DFT results

Task: estimate the r²SCANh result for Ca8Ge15OsO40 (Pm).
Answer: theoretical density 5.39 g/cm³

Task: estimate the DFT-r2SCAN result for monoclinic Ga4Cd6Cu3LiS14 (C2, no. 5).
Answer: theoretical density 4.39 g/cm³, decomposition energy ΔEd (compound minus competing phases) 60 meV per atom and energy of cohesion 3.34 eV atom⁻¹